| crystal | system | method | remark | vertical level above valence band of monoclinic ZrO2 (charge 0 to +1) [eV] | relaxation energy after the vertical transition (charge 0 to +1) [eV] | mass-weighted displacement ΔQ between the charge states (+1/0) [amu^½ Å] |
|---|---|---|---|---|---|---|
| O vacancy near the interface of m-ZrO2(001) on a-SiO2 | at a depth of 0.6 Å in amorphous SiO2 from interface 1, with 1 Si and 1 Zr nearest neighbors | HSE | one site in one model; a metastable level; this method missed its lab check; includes rebonding | 1.58 | 2.39 | 13.4 |